Calculated properties

K2Na3Ag3Se4 (space group Cm, no. 8), biaxially strained by +2% in the (001) plane; DFT (PBEsol) (remark: doubtful); hole effective mass (harmonic mean over directions): 0.815 m0